Computed values

Q: What does r2SCAN+rVV10 give for XeF2 adsorbed on TiN(111), with a full layer of O in the places of the next N, and H on one O in three (coverage 1.08 per nm², reacted: split into Xe (unbound) and 2 × F (on Ti), 2 Xe-F bonds opened) (remark: an idealized termination)?
A: The change in nonlocal dispersion energy on adsorption is -0.10 eV.

Q: What does r2SCAN+rVV10 give for HF on the clean wurtzite ZnO(10$\bar{1}$0) surface (coverage 0.75 per nm², reacted: split into F (on Zn) and H (on O), 1 F-H bond opened)?
A: The change in nonlocal dispersion energy on adsorption is -0.08 eV.

Q: What does r2SCAN+rVV10 give for the HCl/TiC(100) adsorption system with a bare substrate (coverage 0.82 per nm², reacted: split into Cl (on Ti) and H (on C), 1 Cl-H bond opened)?
A: The change in nonlocal dispersion energy on adsorption is -0.14 eV.

Task: estimate the r2SCAN+rVV10 result for hexafluorobutadiene adsorbed on amorphous InGaZnO4 with 6.9 OH per nm² (intact molecule, surface coverage 0.86 nm^-2) (remark: electrons probably enter the slab's conduction band, so it's sensitive to the cell and method; a lower structure may have been missed; one small patch, and a learned potential made the glass; the surface is metastable, as it has a lower form; a bond of the surface opens).
Answer: change in nonlocal dispersion energy on adsorption -0.46 eV

Q: What does r2SCAN+rVV10 give for ClF3 adsorbed on bare NiAl(110) (coverage 1.08 per nm², reacted: split into Cl (on Al and Ni) and 3 × F (on Al), 3 Cl-F bonds opened)?
A: The change in nonlocal dispersion energy on adsorption is -0.21 eV.

Task: estimate the r2SCAN+rVV10 result for PH$_{3}$ on pristine cubic (bixbyite) In$_{2}$O$_{3}$(111) (intact molecule, surface coverage 0.56 nm^-2) (remark: electrons probably enter the slab's conduction band, so it's sensitive to the cell and method; a lower structure may have been missed; a bond of the surface opens).
Answer: change in nonlocal dispersion energy on adsorption -0.23 eV, ΔZPE_ads 0.19 eV and maximum adsorbate vibrational wavenumber (harmonic approximation) 2540 1/cm

Q: What does r2SCAN+rVV10 give for Cl$_{2}$ adsorbed on the bare (111) facet of Al (coverage 0.91 per nm², reacted: split into 2 × Cl (on Al), 1 Cl-Cl bond opened)?
A: The change in nonlocal dispersion energy on adsorption is -0.15 eV.

Task: estimate the r2SCAN+rVV10 result for PCl$_{3}$ adsorbed on the bare (110) facet of Mo (coverage 0.89 per nm², reacted: split into P (on Mo) and 3 × Cl (on Mo), 3 P-Cl bonds opened).
Answer: change in nonlocal dispersion energy on adsorption -0.65 eV

Q: What does r2SCAN+rVV10 give for O$_{3}$ over W(110) half covered by a (2×1) O adlayer in threefold hollows (coverage 0.88 per nm², reacted: split into 3 × O (on W), 2 O-O bonds opened)?
A: The change in nonlocal dispersion energy on adsorption is -0.37 eV.

Task: estimate the r2SCAN+rVV10 result for TMG on clean Pt(111) (coverage 0.94 per nm², reacted: split into GaCH3 (on Pt) and 2 × CH3 (on Pt), 2 Ga-C bonds opened).
Answer: change in nonlocal dispersion energy on adsorption -0.59 eV

Task: estimate the r2SCAN+rVV10 result for H$_{2}$/θ-TaN(0001), bare Ta termination (coverage 1.12 per nm², reacted: split into 2 × H (on Ta), 1 H-H bond opened) (remark: the surface is metastable, as it has a lower form).
Answer: change in nonlocal dispersion energy on adsorption -0.07 eV

Q: What does r2SCAN+rVV10 give for atomic H adsorbed on bare rutile GeO2(110) (coverage 0.93 per nm²) (remark: a self-trapped state could be lower; the gap nearly closes, so it's sensitive to the cell and method)?
A: The change in nonlocal dispersion energy on adsorption is -0.04 eV, the ΔZPE_ads is 0.31 eV and the maximum adsorbate vibrational wavenumber (harmonic approximation) is 3688 1/cm.

Task: estimate the r2SCAN+rVV10 result for the HI/Ge(100) adsorption system, bare p(2×2) substrate with buckled dimers (coverage 0.78 per nm², reacted: split into I (on Ge) and H (on Ge), 1 I-H bond opened).
Answer: change in nonlocal dispersion energy on adsorption -0.17 eV

Task: estimate the r2SCAN+rVV10 result for HF/AlN(10$\bar{1}$0)-(NH$_{2}$,H) with one NH$_{2}$ on every top Al and one H on every top N (coverage 1.08 per nm², reacted: split into F (unbound) and H (on N), 1 F-H bond opened).
Answer: change in nonlocal dispersion energy on adsorption -0.09 eV

Q: What does r2SCAN+rVV10 give for F2 adsorbed on bare monoclinic HfO2(-111) (coverage 0.76 per nm², reacted: split into 2 × F (on Hf), 1 F-F bond opened)?
A: The change in nonlocal dispersion energy on adsorption is -0.20 eV.

Task: estimate the r2SCAN+rVV10 result for O3 adsorbed on bare Ta(110) (coverage 0.81 per nm², reacted: split into 3 × O (on Ta), 2 O-O bonds opened).
Answer: change in nonlocal dispersion energy on adsorption -0.25 eV